DFT results

Compound & Case & Functional & Remark & Result \\
\hline
a free-standing (111) film of 3 cation layers cut from non-polar orthorhombic (Pbcn) Hf0.5Zr0.5O2 & indexed on a 4.9 × 5.7 × 5.2 Å cell, Hf and Zr in alternate planes, bare & one-shot HSE06 on r²SCAN+rVV10 orbitals and geometries & not checked against measurements; it may have no barrier to the lower form; only metastable; the k-mesh can miss a band edge & ionisation energy I measured to the upper of the slab's two vacuum levels 7.80 eV; ionization potential (IP) at the face with the lower vacuum level 7.71 eV; electron affinity (E$_{vac}$ − E$_C$), higher-E$_{vac}$ face 2.27 eV; electron affinity (EA) on the lower-vacuum-level side 2.18 eV; calculated E$_g$ (counting any surface states) 5.53 eV \\
a free-standing (001) film of 5 cation layers cut from antipolar orthorhombic (Pbca) HfO2 & indexed on a 10.0 × 5.2 × 5.0 Å cell, bare & one-shot HSE06 on r²SCAN+rVV10 orbitals and geometries & not checked against measurements; the k-mesh can miss a band edge & ionisation energy I (mean of top and bottom faces) 7.83 eV; mean electron affinity of the two faces 2.63 eV; calculated E$_g$ (counting any surface states) 5.20 eV \\